Computed values

[r2SCAN meta-GGA] La₃Rh₂Ge₃ [#63]: elastic stiffness C44 = 27.1 GPa, elastic stiffness C55 = 22.2 GPa, elastic stiffness C66 = 12.1 GPa
[r2SCAN meta-GGA] BaLa₂Pt₉ [#166] (remark: metallic, and in good metals electrons carry most of the heat): ratio of bulk to shear moduli (K/G) = 2.96, longitudinal elastic wave velocity (v_l) = 3.88 km s⁻¹, transverse sound velocity = 1.87 km s⁻¹, average sound velocity = 2.10 km s⁻¹, Debye temperature T_D = 232 K, minimum lattice thermal conductivity = 0.58 W/m·K